Calculated properties

rev-vdW-DF2 run on SiH₃Cl adsorbed on the Si-terminated (111) face of NiSi₂ after preadsorption of 1.7 PF₃ species per nm², 1.15 nm² cell (remark: this method missed its lab check on clean surfaces) finished: E_ads (negative if bound) = -0.32 eV, change in adsorbate binding energy from the clean surface (positive = weakened, negative = strengthened) = -0.03 eV
RPBE//rev-vdW-DF2 run on N₂H₄* → NH₂NH* + H* on Cp-precovered Ir(211) (1.6 Cp/nm²), 1.82 nm² cell (remark: the clean surface's cell may differ in width) finished: ΔE_a,app (covered − clean), with gas-phase reference states = 0.44 eV
DFT-r2SCAN run on amorphous In-Ga-Zn oxide (In:Ga:Zn = 1:1:2), O atom (bonded to 3 Zn; to 1 In and 3 Zn without the defect; 3.26 Å from the defect) at an O vacancy holding one H (charge +1; as H on metal; the missing O was bonded to 1 Ga and 3 Zn; nearest metals Zn at 1.8 Å, Zn at 1.8 Å, Zn at 2.2 Å, Ga at 2.7 Å and Zn at 3.3 Å) (remark: not checked against measurements; a learned potential made the glass; without the cell's charged background, about 0.2 eV higher per unit of positive charge; with the core hole its sign may differ) finished: O 1s binding energy shift without final-state effects, relative to the O average in the defect-free film = -0.42 eV, initial-state O 1s core-level shift (CLS) from the same atom's binding energy in the pristine structure = -0.14 eV
LAK on r²SCAN geometries run on a-InZnO (In:Zn = 5:1), Zn atom (with a share of the trapped electrons; neighbours O at 1.94, 1.96 and 2.06 Å; nearest metal In at 2.65 Å; 4.12 Å from the defect) at interstitial H (charge -1; as a hydroxyl; nearest metals In at 2.5 Å, In at 2.6 Å, In at 2.6 Å, In at 2.8 Å and In at 2.9 Å) (remark: such values missed their lab check; a learned potential made the glass; it may ionize in a larger cell; metals trap two of the electrons, and in HSE06 such forms are almost never as stable as charge +1) finished: electric quadrupole interaction constant C_Q(⁶⁷Zn) = -17.5 MHz, η (EFG) = 0.23
a mean-field microkinetic model on RPBE//rev-vdW-DF2 (worse than guessing on published processes) run on thermal-mode ALD of CoSi₂, step 1 CoH(PF₃)₄, step 2 SiHCl₃, step 3 H₂, on the Si-terminated CoSi₂(111) growth surface, doses: 10 Pa for 2 s then 100 Pa for 10 s then 100 Pa for 10 s, with 5 s purges (remark: this model missed its lab check; growth from the precursor alone may be false; some by-products' volatility is assumed; no growth of CoSi2; that may be false, as this functional puts deposition too far uphill) finished: net areal density of Co atoms added per cycle at 100 °C = 0.00 atoms/nm², net areal density of Si atoms added per cycle at 100 °C = 0.00 atoms/nm², net areal density of Co atoms added per cycle at 200 °C = 0.00 atoms/nm², net areal density of Si atoms added per cycle at 200 °C = 0.00 atoms/nm², net areal density of Co atoms added per cycle at 300 °C = 0.00 atoms/nm², net areal density of Si atoms added per cycle at 300 °C = 0.00 atoms/nm²
DFT-HSE06 run on Ga on Si's site near the interface of SiO2 on the polar faces of Al0.25Ga0.75N, 1.2 Å into the amorphous SiO2 from interface 2, the N face, (000-1), of Al0.25Ga0.75N against SiO2, at a site bonded to 1 N + 3 O (remark: one site in one model; a metastable level; includes a wider rearrangement of the stack; involves a charge at which the stack's own anions bond to each other; this method missed its lab check; includes rebonding) finished: 1D configuration coordinate offset ΔQ, charge states +1/0 = 14.7 amu^½ Å
HSE06 on r²SCAN geometries run on a-GaZnO (Ga:Zn = 1:1), Ga atom (bonded to 4 O at 1.81 to 1.92 Å) (the highest in coupling of 6 such), defect-free, quenched sample 3 (remark: such values missed their lab check; a learned potential made the glass) finished: ⁷¹Ga quadrupolar coupling constant C_Q = 23.1 MHz
DFT-r2SCAN run on cubic In₂O₃, N–vacancy complex (N_{O}–Vac_{In}), charge +2, C1 symmetry, further mode above the host's phonon bands: the highest of 4 calculated, largest on an O with 4 In as neighbours (remark: the defect has a further local mode, which wasn't calculated) finished: harmonic wavenumber = 897 1/cm
r²SCAN-D4//ωB97X-D3(BJ) run on gaseous RhO, name: rhodium monoxide finished: EA (adiabatic) = 1.53 eV
r²SCAN+rVV10 run on single Hf adatom on monolayer MoTe₂ (remark: this method missed its lab check on metal adatoms; one such structure, met by chance) finished: E_ad from the free atom, after surface incorporation or rearrangement = -4.607 eV
DFT-PBEsol run on anatase-phase TiO₂/SiO₂ superlattice with (001) interfaces, 5 and 1 cation planes in turn, stress-free, space group I-4m2, the ideal anatase cell's axes a ≤ b, single domain at 0 K and fixed strain (remark: the same calculation in r2SCAN+rVV10 missed its lab check; functionals give different space groups) finished: dielectric constant κ normal to the layers, averaged over the field range ±1 MV/cm = 19.4, field-induced out-of-plane polarization at 1 MV/cm = 1.63 μC/cm², stored energy density ∫E dP from 0 to 1 MV/cm normal to the layers = 0.82 J/cm³
r²SCAN+rVV10 run on scandium atom replacing hafnium in a free-standing 1T-HfS₂ monolayer finished: stable charge state at midgap Fermi level = -1 e
ωB97X-D3(BJ) run on gaseous NbF5(PMe3)⁻, doublet, anion of: pentafluoro(trimethylphosphine)niobium finished: maximum Hirshfeld net spin (α − β) at any one fluorine centre = 0.06, Hirshfeld spin population on the PMe3 ligand = 0.06
PBEsol on HSE06 geometries run on corundum (Al₂O₃), Ga–La complex (Ga_{Al}–La_{Al}), charge +2, spin 1, about C1 symmetry, nucleus: Ga with 5 O at 1.82 to 2.13 Å, part of the defect, 2.37 Å from the atom with the most spin (remark: the isotropic part lacks core polarization) finished: isotropic hyperfine parameter a(⁶⁹Ga) = -13.3 MHz, dipolar hyperfine coupling T(⁶⁹Ga) (A∥ = A_iso + 2T) = -0.34 MHz
r²SCAN+rVV10 run on Hf₀.₅Zr₀.₅O₂:Ag (Pca2₁, 6.25% cation-site substitution, 4.69% of O sites vacant for charge balance), stress-free, one quasi-random Hf15Zr15Ag2O61 cell finished: effective coordination number around Ag = 4.6, mean bond length at Ag sites = 2.375 Å, effective coordination number around Hf = 6.5, mean bond length at Hf sites = 2.117 Å, effective coordination number around Zr = 6.5, mean bond length at Zr sites = 2.139 Å
DFT-r2SCAN run on amorphous In-Ga oxide (In:Ga = 2:1), In atom (with a share of the trapped electrons; neighbours O at 2.10, 2.18, 2.26, 2.26 and 2.33 Å; nearest metal In at 3.13 Å; 1.9 Å from the defect) at an O vacancy (charge 0; the missing O was bonded to 4 In; nearest metals In at 1.8 Å, In at 1.9 Å, In at 2.4 Å, In at 2.5 Å and Ga at 3.5 Å) (remark: a learned potential made the glass) finished: n_s(defect) − n_s(no defect) within the same atom's sphere = 0.07
optB86b-vdW on r²SCAN geometries run on Pd2Si (P-62m), Zn migration by the vacancy mechanism, on Pd's site, paired with a vacancy of Pd (remark: the same calculation in r2SCAN missed its lab check) finished: activation energy of diffusion at a fixed vacancy concentration = 1.05 eV
DFT-r2SCAN run on RhAl (Pm3̄m), substrate-free layer, 5.05 nm thick, parallel to the (110) plane, 24 atomic layers (remark: not checked against measurements) finished: formation energy per atom relative to the parent bulk crystal at 0 K = 0.064 eV/atom, excess energy per unit nominal surface area at 0 K = 1.96 J m-2
r²SCAN+rVV10 run on a 2-atom Sn cluster on β-Si3N4(10-10) with 4.5 NH2 and 4.5 NH per nm², lowest flat-lying form (remark: may include a change of the surface itself) finished: shortest Sn-Sn bond length in the cluster = 2.75 Å, shortest interatomic distance to N in the surface = 2.38 Å, Bader charge transfer from the cluster to the support (positive when the cluster loses electrons) = -0.07 e, Hirshfeld net spin population N↑ − N↓ of the cluster = 0.0 μB, E_adh, frozen free-cluster reference (positive = bound) = 1.62 eV
r²SCAN+rVV10 run on RuAl(110) with 1.0 F per nm² on its terrace, etch step *RuF2 + *F → RuF3(g) (the Ru is an adatom, and takes F from the terrace), 1.00 nm² cell (remark: not checked against measurements; a higher saddle may lie on the way; r2SCAN+rVV10's magnetism here may be an artefact) finished: activation energy = 0.95 eV, backward barrier from the adsorbed product state = 0.14 eV
DD-r²SCAN run on zinc-blende ZnS (F-43m), Pb on Zn's site, net spin 0 μB at charge +2 and 1 μB at charge +1 (remark: such values missed their lab check) finished: ΔE_rel at q = +2, initial geometry q = +1 = 0.54 eV, Huang–Rhys factor S for relaxation in charge state +2 from the geometry of charge state +1 = 16, energy of the effective phonon mode at charge +2, 1D configuration coordinate for the +2/+1 transition = 32 meV, ΔE_rel at q = +1, initial geometry q = +2 = 0.63 eV, Huang–Rhys factor S for relaxation in charge state +1 from the geometry of charge state +2 = 19, energy of the effective phonon mode at charge +1, 1D configuration coordinate for the +2/+1 transition = 31 meV
DFT-r2SCAN run on a-InGaO (In:Ga = 1:5), O atom (bonded to 1 In and 2 Ga; 3.93 Å from the defect) at interstitial H (charge +1; as a hydroxyl; nearest metals Ga at 2.2 Å, Ga at 2.5 Å, In at 2.6 Å, Ga at 2.8 Å and Ga at 3.0 Å) (remark: not checked against measurements; a learned potential made the glass; without the cell's charged background, about 0.2 eV higher per unit of positive charge; with the core hole its sign may differ) finished: O 1s binding energy shift without final-state effects, relative to the O average in the defect-free film = 0.35 eV, initial-state O 1s core-level shift (CLS) from the same atom's binding energy in the pristine structure = -0.03 eV
HISS run on N vacancy near the interface of a Si₃N₄ layer on the polar faces of GaN, 6.0 Å into the GaN from interface 2, the N face, (000-1), of GaN against Si3N4, at a site bonded to 4 Ga (remark: one site in one model; a metastable level in HSE06; the same calculation in HSE06 missed its lab check) finished: ε(+3/+2) − E_VBM, GaN = 0.86 eV, ε(+2/+1) − E_VBM, GaN = 0.82 eV
DFT-HSE06 run on zinc-blende BP (F-43m), Zr on B's site (remark: unreliable, as a larger cell changes the relaxation energy greatly; this method missed its lab check on levels) finished: Franck-Condon shift d_FC for capture of a hole by a center of charge 0 = 0.58 eV
RPBE//r²SCAN+rVV10 run on S/Ag(111) with 10.4 S atoms nm⁻² adsorbed on the originally clean surface, reaction S(g) → S(surface), 0.86 nm² cell (remark: r2SCAN+rVV10 missed its lab check; a rebuilt layer, which a real surface needn't reach) finished: mean energy change of the reaction on going from zero to this coverage = -3.03 eV
DFT-r2SCAN run on a-GaZnO (Ga:Zn = 2:1), Ga atom (bonded to 4 O; to 5 O without the defect; 1.45 Å from the defect) at an O vacancy (charge 0; the missing O was bonded to 3 Ga; nearest metals Ga at 1.4 Å, Ga at 2.2 Å, Ga at 2.8 Å, Zn at 3.3 Å and Ga at 3.3 Å) (remark: not checked against measurements; a learned potential made the glass; with the core hole its sign may differ) finished: Ga 1s binding energy shift without final-state effects, relative to the Ga average in the defect-free film = 0.03 eV, initial-state Ga 1s core-level shift (CLS) from the same atom's binding energy in the pristine structure = -0.44 eV
optB88-vdW//rev-vdW-DF2 run on reaction cyclo[CH2CHCHCHCHCH]* → C6H6* + H* on Mo/Si-terminated tetragonal MoSi2(110) (remark: the same calculation in rev-vdW-DF2 missed its lab check) finished: transition-state energy relative to the adsorbed reactant = 0.75 eV
DFT-r2SCAN run on HfB₂ (P6/mmm), Sc diffusion via vacancies, on Hf's site, paired with a vacancy of Hf finished: Bader charge on Sc at the saddle point = 1.45 e, Sc magnetic moment at the saddle point = 0 μB, transition-state relaxation volume = 3.2 Å³, shortest Sc-B interatomic distance at the saddle point = 2.43 Å, shortest Sc-Hf interatomic distance at the saddle point = 2.66 Å
r²SCAN with HSE06 band edges run on InAl₃P₄ (P4̄3m), B atom occupying an Al lattice site, an ordered alloy finished: single stable charge state of the dopant = 0.00 e
ωB97M-V/SMD//B3LYP-D4 run on aqueous cleavage of the Si-O bond of Si(OH)₂-O in the ring Si(OH)₂O(SiH₂O) (a cluster model of strained SiO₂) by HF with HCl, 3 further explicit waters, etchant at 1 mol/L, its parts already together, associative path (remark: this method missed its lab check; a structure keeps a stray imaginary mode) finished: electronic energy ΔE of the addition intermediate referenced to the free reactants = -84.3 kJ mol⁻¹
HISS run on complex of one oxygen vacancy and 2 fluorine atoms near the interface of orthorhombic-phase HfO₂(100) on amorphous SiO₂, 0.7 Å into the orthorhombic HfO2 from interface 1 (remark: one site in one model; includes a wider rearrangement of the stack; the same calculation in HSE06 missed its lab check) finished: trap energy above the o-HfO₂ valence band maximum, +1/0 transition = 2.47 eV, trap energy above the o-HfO₂ valence band maximum, 0/-2 transition = 6.74 eV
rev-vdW-DF2 run on CH₂CHCH on nickel-terminated δ-Ni₂Si(100) (axes b < a < c) with a pre-existing silicon coverage of 15.3 atoms per nm², 1.05 nm² cell (remark: the surface itself rearranges) finished: net charge of the adsorbed species by Bader analysis = -2.36 e, adsorption-induced work function change = -0.43 eV, largest harmonic frequency of the adsorbed species = 2984 1/cm